Calculated properties

CaLa2ZrSe6 (Pnnm)
functional: DFT (r2SCAN)
formation energy: -2.0 eV/atom